At the r2SCAN level, Ti2Pt2InAl in P-6m2 shows a nearest neighbours (Pt–Al) of 2.60 Å, a nearest neighbours (Pt–In) of 2.60 Å and a nearest neighbours (Ti–Ti) of 2.68 Å.